TiSi2 (Strukturbericht C54), (113) twin boundary, P on Ti site, substituting on the most open Ti site, one solute atom per 0.72 nm², with a the shortest axis and c the longest; r2SCAN (remark: not checked against measurements; the solute relaxes over 1 Å off that site); segregation energy from a substitutional site in bulk TiSi2 (negative if bound): -1.94 eV